Calculated properties

When MgZnSe2 (R3m) is calculated with WC, the conduction-band effective mass is 0.13 m₀.

We ran optB88-vdW on Zr₂HfSiO₈ (Cmmm) (lattice fixed to that of Zr₂TiSiO₈) and found that its conduction-band effective mass is 0.87 m₀.